Q: What does r2SCAN on r2SCAN+rVV10 geometries give for a surface Ru atom (bonded to O and 9 Ru, and to C of the adsorbate; 1.0 Å below the adsorbate-free surface's top heavy atom) beside the adsorbed product of the step Ru(EtCp)2 → Ru(EtCp)* + EtCp* on Ru(0001)-p(2×2)-O (θ = 1/4, hcp sites) (areal coverage of 0.99 per square nanometer) (remark: the product may have lower forms)?
A: The Bader charge on Ru in the ground state is 0.27 e and the atoms-in-molecules (AIM) charge on Ru with the core vacancy present and its charge counted is -0.05 e.

Q: What does r2SCAN on r2SCAN+rVV10 geometries give for a surface Ru atom (bonded to 6 Al and 4 Ru, and to C and O of the adsorbate; 0.1 Å above the adsorbate-free surface's top heavy atom; one of 3 alike) beside intact adsorbed tricarbonyl(2,3-dimethylbutadiene)ruthenium on clean (110) surface of RuAl (areal coverage of 1.00 per square nanometer) (remark: at best metastable, as a reacted form is lower)?
A: The Bader charge on Ru in the ground state is -1.39 e, the atoms-in-molecules (AIM) charge on Ru with the core vacancy present and its charge counted is -1.29 e and the range of initial-state Ru 3d5/2 core-level shifts among like atoms (max − min) is 0.09 eV.